Simulation summary

[r2SCAN+U+rVV10] Pb2MnO2Cl2 (C2/m): net magnetization = 0.00 μB/atom
[r2SCAN+rVV10] La3FeSb (Pm-3m): minimum La–Fe interatomic distance = 2.60 Å, minimum La–Sb interatomic distance = 3.67 Å
[DFT-r2SCAN] Sc6C2AsS3 (C2/m): imaginary part of the dielectric constant due to interband transitions at 0.5 eV = 3.0, imaginary part of the dielectric constant due to interband transitions at 0.75 eV = 0.66, imaginary part of the dielectric constant due to interband transitions at 1 eV = 0.73, imaginary part of the dielectric constant due to interband transitions at 1.25 eV = 1.0, imaginary part of the dielectric constant due to interband transitions at 1.5 eV = 1.2, imaginary part of the dielectric constant due to interband transitions at 2 eV = 7.9
[DFT-r2SCAN] Pd3Pt3Sn2 (Pmmm): compression modulus = 193 GPa